Calculated properties

| Crystal | System | Theory | Remark | Result |
|---|---|---|---|---|
| hydroxylated anatase TiO2(001) slab with 4.7 terminally bound OH per nm² of surface | C atom (bonded to H, C and N; one of 2 alike) of intact adsorbed 1,3-dimethylimidazol-2-ylidene, adsorbed at a surface density of 0.78 × 10¹⁴ per cm² | r2SCAN+rVV10 | the real surface's full reconstruction is left out; at best metastable, as a reacted form is lower | d(C–H) 1.08 angstrom; carbon–carbon bond length 1.35 angstrom; d(C–N) 1.37 angstrom; height h above the top non-H atom of the adsorbate-free slab 3.0 angstrom |
| hydroxylated α-cristobalite SiO2(101) (single silanols, 4.9 OH/nm²) | C atom (in a molecule with no bond to the surface; bonded to 3 H and C; one of 3 alike) of intact adsorbed Sb(OEt)3, adsorbed at a surface density of 0.61 × 10¹⁴ per cm² | r2SCAN+rVV10 | - | d(C–H) 1.09 angstrom; carbon–carbon bond length 1.51 angstrom; height h above the top non-H atom of the adsorbate-free slab 2.9 angstrom |